Computed values

Within r2SCAN+rVV10, NbW<sub>2</sub>MoSe<sub>8</sub> in #156 is found to have a density of states within about 0.4 eV of the Fermi level of 0.204 states/eV per atom. hexagonal BaHfSi3O9 in P-6c2, hexagonal ((0001)-plane biaxial strain: -0.8%) was studied in HSE06@PBE, where its calculated smallest direct gap equals 6.838 eV. Within GGA-PBEsol, aluminium tantalate (AlTaO<sub>4</sub>) in #15 (+0.75% (001) biaxial strain) is found to have a longest distance from Al to its first shell of neighbours of 1.837 Å and a strain normal to the (001) plane of -0.803 %. BaSrZr2O6 in Imm2 (at 16 GPa) was studied in r²SCAN, where its calculated smallest direct gap equals 4.297 eV. Within DFT-LDA, ordered In<sub>0.5</sub>Ga<sub>0.5</sub>Sb in #156 (under an applied pressure of 0.5 GPa) is found to have a lowest optical phonon at the zone centre (negative if imaginary) of 31.46 cm⁻¹. Within GGA-PBEsol, ordered Ta<sub>0.5</sub>Nb<sub>0.5</sub>Rh<sub>3</sub> in #123 is found to have a density of 13.02 g/cm³, a mean distance to the nearest neighbour of 2.719 Å, a lattice constant a of 3.845 Å, a lattice constant c of 7.690 Å and a mean distance from the Rh site to its 12 nearest neighbours of 2.719 Å. magnesium metastannate (MgSnO<sub>3</sub>) in #155 (uniaxial strain ε = -2.4% along [11-20]) was studied in PET-OMat-S (machine-learned potential), where its energy relative to the unstrained cell equals 4.036 meV/atom and its uniaxial stress, positive in tension equals -4.543 GPa. ordered KI<sub>0.75</sub>Cl<sub>0.25</sub> in #221 was studied in PET-MAD-S 1.6+D3(BJ) (machine-learned potential) (remark: without LO-TO splitting), where its highest zone-center phonon frequency equals 138 cm⁻¹. Within GGA-PBEsol, Zn4Ga2O7 in P63/mmc (+1.5% uniaxial strain along [11-20], other dimensions held) is found to have a calculated band gap of 0.87 eV. Within GGA-PBEsol, cubic niobium mononitride is found to have a lattice constant a of 4.378 Å, a density of 8.460 g/cm³, a mean distance to the nearest neighbour of 2.189 Å, a shortest distance from Nb to its first shell of neighbours of 2.189 Å and a longest distance from Nb to its first shell of neighbours of 2.189 Å. In experiments on it, a = 4.39 Å (cubic, 298 K) and the density is 8.43 g/cm³ (B1 (NaCl)). Within GGA-PBEsol, PtNiSi in #216 (+1.5% (110) biaxial strain) is found to have a volume of 13.8 Å³ per atom. zinc silicon nitride (ZnSiN<sub>2</sub>) in #187 was studied in GGA-PBE, where its bulk modulus equals 179 GPa.